Simulation summary

r2SCAN on r2SCAN+rVV10 geometries gives a vacuum-separated ZrO$_{2}$ (001) slab containing 6 cation layers and constructed from the monoclinic structure (space group P21/c) (Gd-doped on Zr sites in a 2×1 cell, 2 Gd and 1 O vacancy per 54 Å² cell, bare, dopants in the outermost cation layer) (remark: not checked against measurements) a dopant solution energy (bixbyite Gd$_{2}$O$_{3}$ consumed, monoclinic ZrO$_{2}$ formed) of -0.072 eV per Gd and a Δ(E$_{vac}$,near − E$_{vac}$,far) on doping (faces near to and far from the dopants) of -1.23 eV.